Calculated properties

crystal  system  theory  remark  result
SiO2(101) surface (α-cristobalite) bearing 4.9 OH/nm² as single silanols  reaction O-SiHMe2* + O3 → O-SiHMe(OOOMe)* (oxidant's insertion; following O-H* + SiH2Me2 → O-SiHMe2* + H2; the grafted Si is bonded to one O of the surface), 1.63 nm² cell  RPBE//r²SCAN+rVV10  not checked against measurements; other bonds change too  E_rxn (product vs. separated reactants) -2.16 eV
OH-terminated m-HfO2(-111) (terminal OH: 2.3 nm⁻², bridging OH: 2.3 nm⁻²)  C atom (bonded to 2 H, and to O and Hf of the surface) of intact adsorbed CH2, coverage 0.76 per nm²  PBEsol ΔSCF on r²SCAN+rVV10 geometries  not checked against measurements; at best metastable, as a reacted form is lower; a bond of the surface opens  C 1s core-level shift with respect to C bound to 4 H atoms in gaseous CH4 -1.49 eV